Simulation summary

1. Sr₆N₃BrF₂ in P-3m1, No. 164: DFT-r2SCAN mean atoms-in-molecules (AIM) basin volume for Sr 18.8 Å3, mean atoms-in-molecules (AIM) basin volume for N 21.8 Å3, mean atoms-in-molecules (AIM) basin volume for Br 35.0 Å3, mean atoms-in-molecules (AIM) basin volume for F 17.2 Å3
2. RaLaBr₄ in C2/c, No. 15: r2SCAN+rVV10 mean atoms-in-molecules (AIM) basin volume for Ra 31.5 Å3, mean atoms-in-molecules (AIM) basin volume for La 23.1 Å3, mean atoms-in-molecules (AIM) basin volume for Br 37.5 Å3
3. C₁₂H₁₆Br₄CuN₂ in P-1, No. 2: r2SCAN+rVV10 mean atoms-in-molecules (AIM) basin volume for N 14.0 Å3, mean atoms-in-molecules (AIM) basin volume for H 5.9 Å3, mean atoms-in-molecules (AIM) basin volume for Cu 13.9 Å3, mean atoms-in-molecules (AIM) basin volume for C 10.4 Å3, mean atoms-in-molecules (AIM) basin volume for Br 39.5 Å3
4. BiSc₃Te₂ in I4/mmm, No. 139: r2SCAN+rVV10 mean atoms-in-molecules (AIM) basin volume for Bi 39.8 Å3, mean atoms-in-molecules (AIM) basin volume for Sc 12.6 Å3, mean atoms-in-molecules (AIM) basin volume for Te 38.2 Å3
5. LaScMg₂Ag₄ in R-3m, No. 166: DFT-r2SCAN mean atoms-in-molecules (AIM) basin volume for La 23.7 Å3, mean atoms-in-molecules (AIM) basin volume for Sc 12.0 Å3, mean atoms-in-molecules (AIM) basin volume for Mg 7.8 Å3, mean atoms-in-molecules (AIM) basin volume for Ag 30.2 Å3
6. YMgRh₄Ga₂ in P4/mmm, No. 123: DFT-r2SCAN mean atoms-in-molecules (AIM) basin volume for Y 12.4 Å3, mean atoms-in-molecules (AIM) basin volume for Mg 5.0 Å3, mean atoms-in-molecules (AIM) basin volume for Rh 19.4 Å3, mean atoms-in-molecules (AIM) basin volume for Ga 13.2 Å3
7. MnCoAlSi in Pmmm: DFT-r2SCAN mean atoms-in-molecules (AIM) basin volume for Mn 13.5 Å3, mean atoms-in-molecules (AIM) basin volume for Co 14.1 Å3, mean atoms-in-molecules (AIM) basin volume for Al 4.5 Å3, mean atoms-in-molecules (AIM) basin volume for Si 12.3 Å3
8. NiIr₂Pt in I-4m2, No. 119: DFT-r2SCAN mean atoms-in-molecules (AIM) basin volume for Ni 9.6 Å3, mean atoms-in-molecules (AIM) basin volume for Ir 14.9 Å3, mean atoms-in-molecules (AIM) basin volume for Pt 15.1 Å3
9. MnNpSn₂S₅ in Cmc2₁, No. 36: r2SCAN+rVV10 mean atoms-in-molecules (AIM) basin volume for Mn 13.5 Å3, mean atoms-in-molecules (AIM) basin volume for Np 19.1 Å3, mean atoms-in-molecules (AIM) basin volume for Sn 24.5 Å3, mean atoms-in-molecules (AIM) basin volume for S 27.8 Å3
10. FrCdSbTe₃ in P2₁/m, No. 11: r2SCAN+rVV10 mean atoms-in-molecules (AIM) basin volume for Fr 44.5 Å3, mean atoms-in-molecules (AIM) basin volume for Cd 22.5 Å3, mean atoms-in-molecules (AIM) basin volume for Sb 25.5 Å3, mean atoms-in-molecules (AIM) basin volume for Te 45.4 Å3
11. lanthanum orthoantimonate in P2₁/c, No. 14: DFT-r2SCAN mean atoms-in-molecules (AIM) basin volume for La 19.3 Å3, mean atoms-in-molecules (AIM) basin volume for Sb 9.1 Å3, mean atoms-in-molecules (AIM) basin volume for O 15.2 Å3
12. Ag₂H₂P₂O₇ in Fddd, No. 70: DFT-r2SCAN mean atoms-in-molecules (AIM) basin volume for Ag 19.1 Å3, mean atoms-in-molecules (AIM) basin volume for H 1.1 Å3, mean atoms-in-molecules (AIM) basin volume for P 2.9 Å3, mean atoms-in-molecules (AIM) basin volume for O 14.7 Å3